GW (G₀W₀@PBE) predicts that rubidium hexafluorotitanate (Rb<sub>2</sub>TiF<sub>6</sub>) (space group P-3m1, trigonal) has a computed energy gap of 8.8 eV.

DFT-PBEsol predicts that iridium(III) selenide (Ir<sub>2</sub>Se<sub>3</sub>) (space group Pbcn, orthorhombic) ((001) biaxial strain, ε = +1.5%) has an a-axis length of 9.016 Å, a lattice parameter b of 6.414 Å, a cell length c of 6.360 Å, a ρ of 11.22 g/cc, a mean distance to the closest neighbouring atom of 2.458 Å and a shortest bond length from Ir to its first coordination sphere of 2.442 Å.

rev-vdW-DF2 predicts that ReWS<sub>2</sub>Se<sub>2</sub> (space group P-6m2, hexagonal) (+2% [1-100] uniaxial strain) (remark: doubtful: it includes the strain energy of another functional's geometry) has a strain-induced change in total energy of 0.430 meV atom⁻¹.

DFT (LDA) gives Ni<sub>3</sub>Sn<sub>2</sub>Bi<sub>2</sub> (space group Cm, monoclinic) a density of electronic states g(E) within roughly 0.2 eV on either side of the Fermi level of 0.453 states/eV per atom.

GW (G₀W₀@LDA) predicts that tungsten disulfide (WS<sub>2</sub>) (space group P6<sub>3</sub>/mmc, hexagonal) has a computed energy gap of 1.4 eV. In the lab, it shows a band gap of 1.32 eV (indirect, bulk).

PET-OMat-S (machine-learned potential) gives L12 Ni<sub>3</sub>Mn a lowest zone-center optical phonon frequency (negative if imaginary) of 211.1 cm⁻¹.

DFT (r2SCAN) predicts that W<sub>4</sub>Mo<sub>3</sub>N<sub>7</sub> (space group P3m1, trigonal) has a mean atomic volume of 10 Å³ per atom.

DFT-PBEsol predicts that VMn<sub>2</sub>Tl (space group Fm-3m, cubic) (keeping the VMn<sub>2</sub>Al lattice) (remark: doubtful) has a bulk modulus B of 354 GPa.

DFT-PBE gives MgTm<sub>4</sub>Co (space group F-43m, cubic) an E<sub>form</sub> of -0.2 eV atom⁻¹.

PET-MAD-S 1.6 (machine-learned potential) gives Sr<sub>2</sub>CaF<sub>6</sub> (space group Immm, orthorhombic) ((001) biaxial strain, ε = +2.4%) a strain-induced change in total energy of 6.598 meV atom⁻¹ and an average in-plane stress (tensile positive) of 2.810 GPa.

DFT-PBE predicts that Ga<sub>3</sub>ScO<sub>6</sub> (space group R-3, rhombohedral) (remark: doubtful: it includes the strain energy of another functional's geometry) has an energy relative to the R3 ordering with 50% unlike pairs of -4.831 meV atom⁻¹.

GFN1-xTB (tight binding) predicts that NbMoS2Se2 (space group P3m1) has a mean atomic volume of 18 Å³ per atom.

PW91 predicts that AlVO2Se2 (space group Cmmm) has a total magnetic moment per atom of 0.2 μB/atom.

SevenNet-l3i5 (machine-learned potential) predicts that TiWNi<sub>3</sub>Al<sub>3</sub> (space group R3m, rhombohedral) has a lowest zone-center optical phonon frequency (negative if imaginary) of 74.10 cm⁻¹.

DFT-PBEsol predicts that VMoCo<sub>2</sub>Si<sub>2</sub> (space group Pmn2<sub>1</sub>, orthorhombic) ((001) biaxial strain, ε = -1.5%) has a mean atomic volume of 12 Å³ per atom.

HSE06@PBE gives Rb<sub>2</sub>CaH<sub>4</sub> (space group I4/mmm, tetragonal) ((110) biaxial strain, ε = -2%) a computed energy gap of 4.5 eV.

DFT (r2SCAN) gives L12 CuPt<sub>3</sub> a computed energy gap of 0.0 eV.

HSE06@PBE gives an ultrathin sheet of ordered WSe<sub>1.5</sub>S<sub>0.5</sub> a computed smallest valence-to-conduction band gap at the same k-point of 2.217 eV.

PBE+D3(BJ) predicts that NaCl-type sodium iodide has a computed energy gap of 3.7 eV. Experiment gives it a band gap of 5.9 eV.

PET-OMat-S (machine-learned potential) gives ZrTa<sub>5</sub>C<sub>6</sub> (space group P-3m1, trigonal) (+2% [11-20] uniaxial strain) a mean atomic volume of 12 Å³ per atom.

DFT (r2SCAN) predicts that Zr<sub>2</sub>Fe<sub>3</sub>Ge (space group P6<sub>3</sub>/mmc, hexagonal) ((0001) biaxial strain, ε = -2.4%) has a total magnetic moment per atom of 0.7 μB/atom.

DFT (r2SCAN) gives HfNbWC<sub>3</sub> (space group P3m1, trigonal) (keeping the TaNbWC<sub>3</sub> lattice) a computed energy gap of 0.0 eV.

DFT-PBE gives Li2TaVO6 (space group R-3) a conduction-band effective mass of 0.64 m_0.

DFT (r2SCAN) gives ordered In<sub>0.5</sub>Ga<sub>0.5</sub>N (space group P3m1, trigonal) ((0001) biaxial strain, ε = -1.5%) a lowest zone-center optical phonon frequency (negative if imaginary) of 102.0 cm⁻¹.